{"compound": "Ga3AlP2As2", "space_group": "Amm2", "method": "DFT (PBE)", "largest Al–ligand distance in the first coordination shell [Å]": 2.460}
{"compound": "rhombohedral PbSiCTe", "space_group": "#160", "system": "at 3 GPa", "method": "HSE06+SOC", "calculated lowest direct band-gap energy E_dir [eV]": 0.684}
{"compound": "ZrSiO4", "space_group": "P2", "method": "DFT (LDA)", "remark": "doubtful: it includes the strain energy of another functional's geometry", "E_form [eV atom⁻¹]": -3.2, "expt.": "ZrSiO4 (phase not stated): formation enthalpy -3.493 eV/atom (298 K)"}
{"compound": "Mn3AuZn2", "space_group": "Cmmm", "system": "+1.6% uniaxial strain along [001]", "method": "r2SCAN+rVV10", "magnetic moment per atom [μB/atom]": 1.9}
{"compound": "Ca2WMoO8", "space_group": "C2", "system": "-2.4% uniaxial strain along [010]", "method": "DFT (PBE)", "largest W–ligand distance in the first coordination shell [Å]": 1.893, "⟨ε⊥⟩ [%]": 0.682}
{"compound": "monoclinic ordered W0.4Mo0.6", "space_group": "#12", "method": "DFT (r2SCAN)", "shortest Mo–X distance (X in the first shell) [Å]": 2.735, "largest Mo–ligand distance in the first coordination shell [Å]": 2.742}
{"compound": "GeTaVS6", "system": "sheet, +3% uniaxial strain in its plane, at right angles to a shortest lattice vector", "method": "SCAN", "calculated lowest direct band-gap energy E_dir [eV]": 0.301}
{"compound": "B2 CoAl", "system": "at 6 GPa", "method": "rSCAN", "D(E) averaged from about 0.2 eV below to about 0.2 eV above EF [states/eV per atom]": 0.327, "mean carrier speed at the Fermi energy [10⁵ m/s]": 3.117, "free-carrier plasma energy averaged over all directions [eV]": 3.941, "directionally averaged resistivity–mean free path product [10⁻¹⁶ Ω m²]": 18.79}
{"compound": "tetragonal Li2SrTa2S7", "space_group": "#139", "method": "DFT (PBE)", "volume [A^3/atom]": 21}
{"compound": "hexagonal Hf3Co3Ge2Si", "space_group": "#174", "method": "DFT (PBEsol)", "E_form [eV atom⁻¹]": -0.8}
{"compound": "trigonal GeYSb3Te7", "space_group": "#156", "method": "rev-vdW-DF2", "electron effective mass m* [m0]": 0.21}
{"compound": "hexagonal ordered Sn0.5Si0.5C", "space_group": "#187", "method": "DFT (LDA)", "calculated lowest direct band-gap energy E_dir [eV]": 0.720}